First-principles data

Within a collision-limit estimate on ωB97M-V//PBE0-D3(BJ), the gas-phase reaction TaF5(AsH3) → TaF5 + AsH3 (remark: not checked against measurements; at the collision or kT/h limit) is found to have a log10 of an upper bound on the high-pressure rate constant in s⁻¹ (300 °C) of 13.1.

the gas-phase reaction Fe(CO)3 → Fe(CO)2 + CO was studied in a collision-limit estimate on CCSD(T)//PBE0-D3(BJ) (remark: not checked against measurements; a large T1 diagnostic; the program warned about an electronic state), where its log10 of an upper bound on the high-pressure rate constant in s⁻¹ (200 °C) equals 4.0, its log10 of an upper bound on the high-pressure rate constant in s⁻¹ (300 °C) equals 6.3 and its log10 of an upper bound on the high-pressure rate constant in s⁻¹ (400 °C) equals 7.9.

the gas-phase reaction Al(SiH3)Cl2 → AlCl2 + SiH3 was studied in a collision-limit estimate on PBE0-D3(BJ) (remark: not checked against measurements), where its log10 of an upper bound on the high-pressure rate constant in s⁻¹ (200 °C) equals -13.6, its log10 of an upper bound on the high-pressure rate constant in s⁻¹ (300 °C) equals -8.1 and its log10 of an upper bound on the high-pressure rate constant in s⁻¹ (400 °C) equals -4.3.

Within a collision-limit estimate on PBE0-D3(BJ), the gas-phase reaction MnCp(CO)2(NCMe) → MnCp(CO)(NCMe) + CO (NCMe: acetonitrile) (remark: not checked against measurements) is found to have a log10 of an upper bound on the high-pressure rate constant in s⁻¹ (200 °C) of 1.8.

Within a collision-limit estimate on ωB97M(2)//PBE0-D3(BJ), the gas-phase reaction Hf(OMe)3(SH) → Hf(OMe)3 + SH (remark: not checked against measurements) is found to have a log10 of an upper bound on the high-pressure rate constant in s⁻¹ (200 °C) of -25.9, a log10 of an upper bound on the high-pressure rate constant in s⁻¹ (300 °C) of -18.2 and a log10 of an upper bound on the high-pressure rate constant in s⁻¹ (400 °C) of -12.8.

Within a collision-limit estimate on CCSD(T)//PBE0-D3(BJ), the gas-phase reaction Mo(CO)5(PH3) → Mo(CO)5 + PH3 (remark: not checked against measurements) is found to have a log10 of an upper bound on the high-pressure rate constant in s⁻¹ (200 °C) of 1.6, a log10 of an upper bound on the high-pressure rate constant in s⁻¹ (300 °C) of 4.4 and a log10 of an upper bound on the high-pressure rate constant in s⁻¹ (400 °C) of 6.3.

Within a collision-limit estimate on ωB97M-V//PBE0-D3(BJ), the gas-phase reaction Sc(OMe)3 → Sc(OMe)2 + OMe (remark: not checked against measurements) is found to have a log10 of an upper bound on the high-pressure rate constant in s⁻¹ (200 °C) of -33.1, a log10 of an upper bound on the high-pressure rate constant in s⁻¹ (300 °C) of -24.0 and a log10 of an upper bound on the high-pressure rate constant in s⁻¹ (400 °C) of -17.7.

the gas-phase reaction HfI(OMe)3 → Hf(OMe)3 + I was studied in a collision-limit estimate on CCSD(T)//PBE0-D3(BJ) (remark: not checked against measurements), where its log10 of an upper bound on the high-pressure rate constant in s⁻¹ (200 °C) equals -24.1, its log10 of an upper bound on the high-pressure rate constant in s⁻¹ (300 °C) equals -16.8 and its log10 of an upper bound on the high-pressure rate constant in s⁻¹ (400 °C) equals -11.6.

the gas-phase reaction [ZnH(OMe)]2 → 2 ZnH(OMe) was studied in a collision-limit estimate on ωB97M-V//PBE0-D3(BJ) (remark: not checked against measurements), where its log10 of an upper bound on the high-pressure rate constant in s⁻¹ (200 °C) equals -0.1, its log10 of an upper bound on the high-pressure rate constant in s⁻¹ (300 °C) equals 3.1 and its log10 of an upper bound on the high-pressure rate constant in s⁻¹ (400 °C) equals 5.3.

the gas-phase reaction WCl4(NMe2)2 → WCl3(NMe2)2 + Cl was studied in a collision-limit estimate on PBE0-D3(BJ) (remark: not checked against measurements), where its log10 of an upper bound on the high-pressure rate constant in s⁻¹ (400 °C) equals -1.7.

Within a collision-limit estimate on CCSD(T)//PBE0-D3(BJ), the gas-phase reaction NiCl2(OH2) → NiCl2 + H2O (remark: not checked against measurements; the program warned about an electronic state) is found to have a log10 of an upper bound on the high-pressure rate constant in s⁻¹ (200 °C) of 7.4, a log10 of an upper bound on the high-pressure rate constant in s⁻¹ (300 °C) of 8.8 and a log10 of an upper bound on the high-pressure rate constant in s⁻¹ (400 °C) of 9.8.

the gas-phase reaction Fe(CO)4(CNMe) → Fe(CO)3(CNMe) + CO (CNMe: methyl isocyanide) was studied in a collision-limit estimate on r²SCAN-D4//PBE0-D3(BJ) (remark: not checked against measurements; a ground state's spin is unsure), where its log10 of an upper bound on the high-pressure rate constant in s⁻¹ (200 °C) equals -0.5, its log10 of an upper bound on the high-pressure rate constant in s⁻¹ (300 °C) equals 3.1 and its log10 of an upper bound on the high-pressure rate constant in s⁻¹ (400 °C) equals 5.5.

Within a collision-limit estimate on ωB97M-V//PBE0-D3(BJ), the gas-phase reaction WOF4(PH3) → WOF4 + PH3 (remark: not checked against measurements; at the collision or kT/h limit) is found to have a log10 of an upper bound on the high-pressure rate constant in s⁻¹ (400 °C) of 13.1.

the gas-phase reaction Hf(OMe)3(OSiMe3) → Hf(OMe)3 + OSiMe3 was studied in a collision-limit estimate on r²SCAN-D4//PBE0-D3(BJ) (remark: not checked against measurements), where its log10 of an upper bound on the high-pressure rate constant in s⁻¹ (200 °C) equals -39.7, its log10 of an upper bound on the high-pressure rate constant in s⁻¹ (300 °C) equals -29.2 and its log10 of an upper bound on the high-pressure rate constant in s⁻¹ (400 °C) equals -21.7.